Simulation summary

With HISS, we obtain for Cr₄MnCaSe₈ (F4̄3m) a largest local magnetic moment (spin contribution) of 4.611 Bohr magnetons.

Calculations on Ba2Er2O5 (C2/m) (+2.25% biaxial strain in the (010) plane, other dimensions held) with r2SCAN yield a largest local magnetic moment (spin contribution) of 2.926 Bohr magnetons.

With N12-SX, we obtain for FePdOTe (P4/nmm) a largest local magnetic moment (spin contribution) of 3.355 Bohr magnetons.

Calculations on CdI2-type vanadium diiodide (P3̄m1) with PBEsol+SOC yield a largest local magnetic moment (spin contribution) of 2.640 Bohr magnetons and a magnitude of the largest atomic orbital magnetic moment of 0.024 Bohr magnetons.